1. trigonal Pt₃S₂Se₂Te₂ (P3m1, #156), uniaxial strain ε = -1.5% along [112̄0]: r2SCAN+rVV10 cell parameter a 3.776 Å, cell parameter along the c axis 16.02 Å, D_calc 9.002 g/cm3, average nearest-neighbor distance ⟨dNN⟩ 2.520 Å, minimum distance from Te to its nearest neighbors 2.611 Å, maximum distance from Te to its first-shell neighbors 2.630 Å
2. rhombohedral Ga₇As₆Sb (R3m, #160): SevenNet-0 (machine-learned potential) c44 19.50 GPa, νH 0.313, HV (empirical estimate) 3.465 GPa, longitudinal wave velocity of the polycrystalline aggregate 4.062 km/s, polycrystalline transverse sound velocity 2.119 km/s, Debye temperature (elastic) 242.7 K
3. tetragonal CuFe₂Hf₃ (P4/mmm, #123): MS-PBEl DOS near EF (about ±0.2 eV) 0.465 states/eV per atom
4. MnNi4Au (P-1): SevenNet-l3i5 (machine-learned potential) (remark: not the ground state) Voigt–Reuss–Hill shear modulus 47.67 GPa, aggregate Young's modulus Y (VRH) 130.9 GPa, maximum zone-centre vibrational frequency of the computational cell 253.9 cm-1, νH 0.373, longitudinal wave velocity of the polycrystalline aggregate 4.644 km/s, polycrystalline transverse sound velocity 2.093 km/s
5. rhombohedral CAl₄Cl₆O (R3m, #160): SCAN0 calculated smallest direct gap 4.337 eV
6. monoclinic SnCuBaF₆ (C2, #5): MGGAC largest on-site spin moment 0.797 Bohr magnetons
7. trigonal TlMgO₆I (P312, #149): DFT (PBEsol) (remark: doubtful: two programs disagree under PBEsol) formation enthalpy -1.1 eV/atom
8. tetragonal Ca₄SbAsBr₂ (I4̄m2, #119): PET-OMat-S (machine-learned potential) Voigt–Reuss–Hill shear modulus 17.00 GPa, aggregate Young's modulus Y (VRH) 41.87 GPa, c11 73.24 GPa, c12 23.93 GPa, c13 14.39 GPa, c33 23.16 GPa
9. Sn2GeS6 (P-3m1), on the lattice of Sn2GeSe6: r2SCAN+rVV10 average nearest-neighbor distance ⟨dNN⟩ 2.577 Å, ⟨d⟩ from the S site to its 3 NNs 2.577 Å
10. triclinic HZn₂PSe₅ (P1̄, #2): HSE06@PBE calculated bandgap 2.7 eV
11. hemusite (MoSnCu₆S₈): MACE-MPA-0 (machine-learned potential) frequency of the lowest Γ-point optical mode (negative values denote imaginary frequencies) 54.70 cm-1
12. La2TiN2Se2 (I4/mmm): hybrid DFT (HSE06) volume 19 Å^3/atom
13. orthorhombic Cd₂MgSSe₂ (Cmc2₁, #36): PET-OMat-S (machine-learned potential) frequency of the lowest Γ-point optical mode (negative values denote imaginary frequencies) 39.70 cm-1
14. orthorhombic TaYO₄ (Cmc2₁, #36), uniaxial strain ε = +1.5% along [001]: hybrid DFT (HSE06) calculated bandgap 5.1 eV; vs lab value: unstrained TaYO4 (phase not stated): optical gap 5.0 eV (luminescence excitation spectrum)
15. ZrTiW2C3 (Cm): mBEEF DOS near EF (about ±0.2 eV) 0.388 states/eV per atom
16. Hf5SSe4Te5 (P3m1): r2SCAN+rVV10 volume 28 Å^3/atom
17. monoclinic Sn₂NiCu₄Ag (Pm, #6), (010) plane strained biaxially by -1%: r2SCAN+rVV10 calculated bandgap 0.0 eV
18. orthorhombic Cl (Cmce, #64), at a pressure of 6 GPa: DFT (r2SCAN) (remark: doubtful) directionally averaged hole effective mass (harmonic mean) 0.968 m₀
19. tetragonal CuLuP₂ (P4/nmm, #129): r2SCAN+SOC DOS near EF (about ±0.2 eV) 0.187 states/eV per atom
20. orthorhombic SiH₃Cl (Cmc2₁, #36): r2SCAN+D3(BJ) volume 16 Å^3/atom
21. rhombohedral GeTeF₆ (R3̄, #148): DFT (PBEsol) CBM effective mass 0.32 m₀
22. orthorhombic AgLiSc₂Te₄ (Ima2, #46): DFT (PBEsol) CBM effective mass 0.61 m₀
23. tungsten bronze Nb₅LaK₂O₁₅: AM05 calculated smallest direct gap 2.258 eV
24. rhombohedral WMoTl₂SrO₈ (R3m, #160): GAM (remark: doubtful: it includes the strain energy of another functional's geometry) formation enthalpy -1.8 eV/atom